DFT results

Compound & Symmetry & Method & Remark & Mixing energy relative to ScFeCo2C and ScCuCo2C in the P4/mmm structure [meV atom⁻¹] \\
\hline
Sc2FeCuCo4C2 & I4/mmm & SevenNet-l3i5 (machine-learned potential) & doubtful: the cell and its end members may not have kept one structure & 2.892 \\